{"formula": "delta-Pd2Al3", "case": "hafnium substituting for aluminum (6-fold site), site fraction 1/27", "xc": "r2SCAN meta-GGA", "energy of substitution [eV]": 1.02}
{"formula": "FePd5Au2", "sg": "#139", "case": "osmium substituting for iron, site fraction 1/4", "xc": "r2SCAN meta-GGA", "energy of substitution [eV]": 2.04}